Calculated properties

Crystal	Space group	Method	Remark	Net magnetic moment [μB per atom]
Na2AuSb2	Cmcm	r2SCAN+rVV10	-	0.00
Sr2GaNbO6	I4/m	r2SCAN+rVV10	-	0.00
Ag4TeS5	I4/m	r2SCANh	-	0.00
ZnSc2O4 spinel	-	DFT (LDA)	-	0.00
Sr2Fe2OSe2F2	I4/mmm	DFT-r2SCAN	-	0.00
CaLaCo4Ge4	P4/mmm	DFT-r2SCAN	-	0.00
Mn4FeAl5	P4/mmm	DFT-r2SCAN	-	0.00
Na6Sr18FeRu5O36	P-3	DFT-r2SCAN	the magnetic order is undecided	0.00
Ta2MnB2	P4/mbm	DFT-r2SCAN	-	0.00
NiCu47Sn16	Cm	DFT-r2SCAN	-	0.00
double perovskite NaLa2TaO6	-	r2SCAN+rVV10	-	0.00
Ni8Sn7Ge(BO3)16	R-3	r2SCAN+U	the magnetic order is undecided	0.00
ZrGa3	Pm-3m	DFT-r2SCAN	-	0.00
BaAc8Ir4	C2/m	DFT-r2SCAN	-	0.00
MgInGaS4	P4122	r2SCAN+rVV10	-	0.00
Ba6MgHf(BO3)6	R-3	BEEF-vdW	-	0.00
TiPt7	I4/mmm	DFT-r2SCAN	-	0.00
indium vanadate (InVO4)	P-1	DFT-HSE06	-	0.00
V7Ga	Im-3m	DFT-r2SCAN	-	0.00
Dy3Er2S6	C2/m	DFT-r2SCAN	4f moments left out	0.00
Ta7Nb8C16Bi	P-1	DFT-r2SCAN	-	0.00
Y11Ni4Zn9	Cmmm	DFT-r2SCAN	-	0.00
Li2BaMg2Si2	R-3m	r2SCAN+rVV10	-	0.00
Au2ZnAl	Fm-3m	DFT-r2SCAN	-	0.00
Li3PS4	Pmn21	r2SCAN+rVV10	-	0.00
Sc5ZrN6	C2/m	DFT-r2SCAN	-	0.00
Ni2PdTe4	Fd-3m	DFT-r2SCAN	-	0.06
cuprous fluoride (CuF)	Fm-3m	DFT-r2SCAN	the magnetic order is undecided	0.03
ZnC6O8N2·2H2O	C2/c	r2SCAN+rVV10	-	0.00
Ag16Cu8RhO4(PO4)7	P1	DFT-r2SCAN	-	0.00
LiMn2F7	C2/c	r2SCAN+U	the magnetic order is undecided	0.80
Pt2TiSi	Cmcm	DFT-r2SCAN	-	0.00